Computed values

At the r2SCAN+rVV10 level, Sb3Te5 (P21/m) shows a formation energy per atom of -0.11 eV atom⁻¹.

At the r2SCAN+U level, Co2GeO5 (R32) shows a formation energy per atom of -1.41 eV atom⁻¹.